Calculated properties

compound	method	log10 of the forward rate constant in s⁻¹ (200 °C)	log10 of the forward rate constant in s⁻¹ (300 °C)	log10 of the forward rate constant in s⁻¹ (400 °C)	log10 of the backward rate constant in s⁻¹ (300 °C, per site at unit coverages)
H-transfer step from adsorbed Rh(CH2CHCHCH2) to the Rh(111) surface, Rh(CH2CHCHCH2)* → Rh(CH2CHCCH2)* + H*	harmonic transition-state theory on RPBE//rev-vdW-DF2	5.8	7.0	7.8	8.2